Calculated properties

Q: What does TASK on r2SCAN geometries give for cubic SrTiO$_{3}$ (Pm-3m) with Y/(Y+Sr) = 6.25% (1.0×10²¹ cm⁻³) (periodic dopants in charge state q = 0, undoped lattice parameters from r2SCAN, w/o SOC) (remark: the same calculation in HSE06 missed its lab check; forms that distort the whole host were lower)?
A: The Fermi level relative to the valence band maximum is 2.965 eV, the conduction-electron optical mass m$_{opt}$ is 0.773 mₑ and the unscreened Drude plasma energy is 1.37 eV.

Q: What does PBEsol ΔSCF on r2SCAN+rVV10 geometries give for an F atom (bonded to N; one of 3 alike) of intact adsorbed NF3 on surface-hydroxylated m-ZrO$_{2}$($\bar{1}$11) (4.5 OH_br/nm²) (adsorption density 0.75 nm⁻²) (remark: its lab check passed, but had no case like this; at best metastable, as a reacted form is lower; less sure, as electrons probably drifted into a level that the hole pulls down)?
A: The BE(F 1s) relative to E$_{vac}$ of the surface prior to adsorption (single-line experimental calibration) is 693.22 eV.

Q: What does HSE06 hybrid DFT give for the Au-S pair (Au$_{Si}$–S$_{Si}$) in diamond cubic Si (space group Fd$\bar{3}$m, #227) (net spin moment: 1 μB for charge 0, 0 μB for charge -1) (remark: from an extrapolated curve; such barriers missed their lab check, and real ones can be far lower)?
A: The classical barrier for hole capture at charge state -1 (configuration-coordinate diagram) is 1.17 eV.

Task: estimate the r2SCAN meta-GGA result for an Al dopant on a Zn site (Al$_{Zn}$) in cubic ZnTe (charge +1, Td symmetry, local vibrational mode: the only one, 3-fold degenerate).
Answer: harmonic vibrational wavenumber 305 cm^-1 and ω$_{harm}$ (64-site cell, 1 k-point) 304 cm^-1

Task: estimate the r2SCAN+rVV10 result for the band of the symmetric Mo-Cl stretch of Cl bonded to Mo (one mode per cell) at the reacting site after the step O-MoCl4* + N2H4 → O-MoCl3(NHNH2)* + HCl (earlier: MoCl5 binds at O-H and loses Cl as HCl) on α-cristobalite SiO2(101) with 4.9 single silanols per nm² (1.6 nm² cell) (remark: the product may have lower forms; less sure, as it couples to atoms that were held).
Answer: fraction of the band's vibrational character from the assigned motion 73 %

Q: What does DFT (PBEsol) give for the band of the antisymmetric Mo-C stretch of CH2 bonded to three Mo (one mode per cell) at the reacting site after the step Me* → CH2* + H* (earlier: Me is adsorbed alone) on clean Mo(110) surface (1.1 nm² surface cell) (remark: not checked against measurements; the product may have lower forms)?
A: The infrared intensity per cell for polarization perpendicular to the surface is 0.1 km/mol.

Task: estimate the DD-PBE0 on HSE06 geometries result for the Mg-Sc pair (Mg$_{Hf}$–Sc$_{Hf}$) in ferroelectric orthorhombic HfO$_{2}$ (charge 0, spin 1/2, about C1 symmetry, nucleus: Mg with 7 O at 1.98 to 2.43 Å, part of the defect, 2.43 Å from the atom with the most spin) (remark: a lower, rearranged state exists; the electron may be partly the host's own; the isotropic part lacks core polarization).
Answer: isotropic HFCC of magnesium-25 0.92 MHz and anisotropic ²⁵Mg hyperfine coupling constant b (A∥ = a + 2b) -0.24 MHz

Task: estimate the RPBE result for the tungsten carbide WC (space group P$\bar{6}$m2, #187) (WC-type phase, uniaxially strained normal to (10$\bar{1}$0), no Poisson relaxation).
Answer: true stress in tension at 1.2% strain 7.87 GPa, true stress in tension at 3% strain 18.8 GPa, true stress in tension at 6% strain 34.2 GPa, true stress in tension at 9% strain 46.6 GPa, true stress in tension at 12% strain 56.3 GPa and true stress in tension at 15% strain 63.1 GPa

Task: estimate the r2SCAN+rVV10 result for Ge dangling bond back-bonded to two Ge and one O near the Al$_{2}$O$_{3}$/Ge(001) interface (0.3 Å into the Ge from interface 2, the lower (001) face of Ge against Al2O3, total charge 0, reaction: Ge• + NH3 → Ge-NH2 + H) (remark: one path at one site in one model; the bonds that change differ from those named; the released atom ends up bonded, not free; not checked against measurements).
Answer: final-state energy, E$_{FS}$, with the bare neutral dangling bond and NH$_{3}$ in the gas phase as the energy zero 0.17 eV

Task: estimate the binary-encounter-Bethe (BEB) theory on G0W0 levels//ωB97X-D3(BJ) result for gaseous MoCp(OMe)2 (name: (cyclopentadienyl)dimethoxomolybdenum) (remark: not checked against measurements).
Answer: peak total electron-impact ionisation cross-section 29.0 Å² and electron energy at the ionization cross section maximum 74 eV

Q: What does r2SCAN+rVV10 give for the reaction N-H* + AlH3(NEtMe2) → N-AlH2(NEtMe2)* + H2 (first ligand exchange) on AlN(10-10), with one NH2 on each top Al and one H on each top N (0.93 nm² cell) (remark: charges from the smooth valence density)?
A: The effective Bader charge at the TS geometry of the Al atom taking part in the reaction is 2.34 e.

Q: What does HISS give for a Si dangling bond (backed by three Si, a centre of the Pb family) with added S near the interface of interface model 3 of SiO$_{2}$ on Si(001) (Si side of interface 1, d = 0.9 Å) (remark: one site in one model; the site was built around H, so may be tight; a lower structure may be missing; the passivant also bonds to other atoms; its rebonding leaves an atom further out short of a bond; not checked against measurements)?
A: The E$_{b}$(S) at constant q = +1 (vs. free S atom, E$_{b}$ > 0 means bound) is 4.26 eV, the E$_{b}$(S) at constant q = 0 (vs. free S atom, E$_{b}$ > 0 means bound) is 3.98 eV, the E$_{b}$(S) at constant q = -1 (vs. free S atom, E$_{b}$ > 0 means bound) is 3.66 eV, the sulfur binding energy referenced to the free atom for a Fermi level at the silicon valence band edge (positive when bound) is 4.26 eV, the energy gained on binding a free sulfur atom when the Fermi level lies at silicon mid-gap is 3.98 eV and the BE relative to gas-phase atomic S (E$_{C}$ − E$_{F}$ = 0 in Si, positive = favorable binding) is 3.76 eV.